Simulation summary

crystal	space group	case	functional	remark	result
Au	Fm-3m	(110) surface, 7.2 Å film	r2SCAN+SOC	-	density of states within about 0.2 eV of the Fermi energy 0.320 states/eV per atom
Ag2Th(11-20) surface	#191	thickness t = 4.8 Å	DFT-PBEsol	-	calculated bandgap 0.00 eV
HfSnS3(010) surface	#62	thickness t = 5.5 Å	DFT-HSE06	-	calculated smallest direct gap 2.452 eV
Zr5Hf3C2N6	#6	-	DFT-r2SCAN	-	cell volume per atom 12.1 Å³/atom
VTiSi4(010) surface	#38	thickness t = 5.2 Å	DFT-PBE	doubtful: it includes the strain energy of another functional's geometry	γ_surf 1.90 J m-2
NiCo4Si10	#2	neutral point defect v_Si (site 5 of 5), 30 atoms/cell	DFT-r2SCAN	-	density of states within about 0.4 eV of the Fermi energy 0.314 states/eV per atom
In3NAs2	#156	point defect S_As (site 2 of 2), 25% S substitution	PBEsol+D3	-	density of states within about 0.4 eV of the Fermi energy 0.217 states/eV per atom
Al5Cu3Ru2	#12	-	DFT-PBEsol	-	unit-cell parameter a 12.54 angstrom; lattice parameter b 4.202 angstrom; c lattice constant 5.109 angstrom; mass density 6.732 g/cc; ⟨d_NN⟩ 2.501 angstrom; conventional-cell β 104.8 °
InAlSc4N6	#65	neutral point defect v_N (site 2 of 4), 24 atoms/cell	AM05	-	calculated HOMO-LUMO gap 0.000 eV
rhombohedral antimony	-	point defect Ge_Sb, 1 out of 32	DFT-r2SCAN	-	density of states within about 0.4 eV of the Fermi energy 0.173 states/eV per atom
hafnium monosilicide	#194	-	DFT-PBEsol	doubtful	density of states within about 0.2 eV of the Fermi energy 0.293 states/eV per atom; Fermi-surface average of v_F 4.895 10⁵ m/s
Ge3Si3N8	#6	point defect C_N (site 3 of 8), 1 out of 16	DFT-HSE06	-	calculated largest energy gap near the Fermi level 2.775 eV; calculated HOMO-LUMO gap 2.183 eV; total magnetization of the cell 1 Bohr magnetons; maximum local spin moment 0.411 Bohr magnetons
SnGeBi4Se8	#8	free-standing 2D crystal, number of layers: 2	PBE+D3(BJ)	doubtful: the k-mesh, or the interpolation on it, may be too coarse	electron work function 5.57 eV
W2MoO9	#164	-	PET-OMAD-S (machine-learned potential)	-	G_VRH 120.7 GPa; Young's modulus (Voigt–Reuss–Hill average) 307.6 GPa; maximum zone-centre phonon frequency ω_max of the modelled cell 1010 cm⁻¹; Poisson's ratio (Hill) 0.274; longitudinal sound speed in the polycrystalline material 7.960 km s⁻¹; transverse elastic wave velocity in the polycrystal 4.440 km s⁻¹
Sn2CuAgNi4	#166	neutral point defect v_Cu, 32-atom simulation cell, with respect to the elemental phases	DFT-PBE	doubtful: it includes the strain energy of another functional's geometry	defect formation energy 1.04 eV
Cd2Zn6SeS5Te2	Cmm2	-	DFT-PBE	doubtful	hole effective mass (harmonic mean over directions) 0.260 m_0